## GeSi$_4$C$_4$Sn in I$\bar{4}$, +0.75% uniaxial strain along [001]
GGA-PBEsol results
lowest Γ-point phonon frequency excluding acoustic modes (imaginary reported as negative): 170.2 cm⁻¹
κ$_l$,avg (300 K): 73.67 W m⁻¹ K⁻¹
basal-plane (⊥ c) lattice thermal conductivity at T = 300 K: 73.58 W m⁻¹ K⁻¹
c-axis κ$_{lat}$ at 300 K: 73.85 W m⁻¹ K⁻¹
Tr(κ$_L$)/3 at 300 K with zero isotopic mass variance: 81.64 W m⁻¹ K⁻¹

## GeTiO4 in Cc
HSE06 hybrid DFT results
volume per atom: 21.4 A^3/atom

## In$_2$BiSbSe$_4$Te$_2$ in Cm
r2SCAN-L results
calculated min. direct gap: 0.735 eV

## CoSnF6 in R-3
DFT-LDA results
largest on-site spin moment: 2.657 μB

## Zn$_4$InGaO$_7$ in P6$_3$/mmc, +1% uniaxial strain along [1-100]
PET-OMat-S (machine-learned potential) results
energy difference ΔE with respect to the unstrained lattice: 0.527 meV atom⁻¹
uniaxial stress σ (positive in tension): 1.381 GPa

## MgPbSSe in P4/mmm
DFT-LDA results
volume per atom: 23.2 A^3/atom

## Cd$_2$HfO$_4$ in C2/m
HSE06 hybrid DFT results
lowest Γ-point phonon frequency excluding acoustic modes (imaginary reported as negative): 66.13 cm⁻¹

## V$_2$W$_2$C$_3$ in Imm2
r2SCAN meta-GGA results
volume per atom: 10.7 A^3/atom

## AlInN2 in P-4m2
GGA-PBEsol results
volume per atom: 12.8 A^3/atom

## LaZnAsN in R3m
BLYP results
average DOS within approximately ±0.2 eV of the Fermi level: 0.719 states/eV per atom
Fermi-surface average of v$_F$: 2.734 10⁵ m/s

## LuGa$_2$N$_3$ in Imm2, on the lattice of LuAl2N3
r2SCAN meta-GGA results
calculated electronic band gap: 2.40 eV

## HfTiNbGa in P4mm
GGA-PBEsol results
volume per atom: 17.4 A^3/atom

## Zr$_2$AuZn in P4/mmm
HSE06 hybrid DFT results
calculated electronic band gap: 0.00 eV

## BaAgO2 in Cmmm
SG4 results
calculated electronic band gap: 0.00 eV

## LaPdGe$_2$Sn in I4mm
r2SCAN meta-GGA results
density: 7.636 g/cm^3
average nearest-neighbor distance: 2.708 Å
lattice parameter a: 4.686 Å
lattice parameter c: 10.09 Å
⟨d⟩ from the Pd site to its 5 NNs: 2.530 Å

## K$_2$YO$_6$I in Fm$\bar{3}$m, +1% biaxial strain in the (001) plane
r2SCAN meta-GGA results
volume per atom: 14.1 A^3/atom

## SrMgZnGa2 in I-4m2, -0.75% biaxial strain in the (110) plane
HSE06 hybrid DFT results
average DOS within approximately ±0.2 eV of the Fermi level: 0.370 states/eV per atom
energy difference ΔE with respect to the unstrained lattice: 0.721 meV atom⁻¹
mean in-plane stress σ$_∥$ (positive = tensile): -0.754 GPa

## ZnIn$_4$As$_4$S in R3m
r2SCAN meta-GGA results
remark: doubtful: the gap is so narrow that the bands may be inverted
effective mass of electrons: 0.03 m0

## Ga4TeSeS2 in Cm, +1% (100) biaxial strain
r2SCAN+D3(BJ) results
energy difference ΔE with respect to the unstrained lattice: 1.801 meV atom⁻¹
mean in-plane stress σ$_∥$ (positive = tensile): 1.138 GPa

## In$_2$Al$_3$GaAs$_4$P$_2$ in Cm, at 1 GPa
PET-OMat-S+D3(BJ) (machine-learned potential) results
volume per atom: 23.3 A^3/atom

## HfSi4C5 in P3m1
SCAN+rVV10 results
harmonic average of the effective mass of holes over crystal directions: 0.672 m0

## CSi$_3$ in P$\bar{3}$m1
vdW-DF3-opt2 results
average DOS within approximately ±0.2 eV of the Fermi level: 0.177 states/eV per atom

## Ti2CSb in P63/mmc
HSE06 hybrid DFT results
average DOS within approximately ±0.2 eV of the Fermi level: 0.540 states/eV per atom

## LaBiO$_4$ in C2/c
GW (G0W0 from PBEsol) results
calculated electronic band gap: 2.47 eV

## NbCo$_2$B$_4$ in Immm
optB88-vdW results
average DOS within approximately ±0.2 eV of the Fermi level: 0.308 states/eV per atom

## BaAuZn$_2$Si in I4mm
AM05 results
volume per atom: 20.7 A^3/atom

## Nb$_4$Ir in I4/m
r2SCAN meta-GGA results
lowest Γ-point phonon frequency excluding acoustic modes (imaginary reported as negative): 111.7 cm⁻¹

## La$_2$CuBiS$_5$ in Ima2
GGA-PBEsol results
harmonic average of the effective mass of holes over crystal directions: 1.484 m0

## MgB$_2$GeN$_4$ in I$\bar{4}$2m, at 4 GPa
HSE06 hybrid DFT results
calculated min. direct gap: 4.516 eV

## Ca$_2$Ag$_6$AlGa$_3$ in P$\bar{6}$m2
r2SCAN meta-GGA results
compression modulus: 76 GPa

## Ba$_{10}$CaLa in I4/mmm
GGA-PBEsol results
transverse sound velocity v$_t$ of the polycrystalline aggregate: 1.310 km s⁻¹
Debye temperature derived from elastic moduli: 114.5 K

## brownmillerite Sr$_2$In$_2$O$_5$ in Ima2, +2% uniaxial strain along [001]
GGA-PBEsol results
energy difference ΔE with respect to the unstrained lattice: 2.462 meV atom⁻¹
uniaxial stress σ (positive in tension): 2.591 GPa